{"formula": "Rh3Zn2In", "sg": "P4/mmm", "xc": "DFT (r2SCAN)", "calculated band gap [eV]": 0.00}
{"formula": "CdSe", "sg": "Fm-3m", "case": "+0.75% axial strain in the [001] direction", "xc": "DFT (r2SCAN)", "density [g/cm³]": 6.873, "mean distance to the nearest neighbour [Å]": 2.840, "shortest distance from Cd to its first shell of neighbours [Å]": 2.840, "longest distance from Cd to its first shell of neighbours [Å]": 2.867, "mean transverse strain [%]": -0.203, "experiment": "unstrained CdSe (P63mc): density = 5.66 g/cm³"}
{"formula": "CoNi", "sg": "R-3m", "xc": "MEAM (force field)", "energy relative to the P4/mmm structure [meV/atom]": -7.60}
{"formula": "Hf2VS2Se4", "sg": "P3m1", "case": "on the lattice of Hf2TaS2Se4", "xc": "rev-vdW-DF2", "magnetic moment [μB per atom]": 0.12}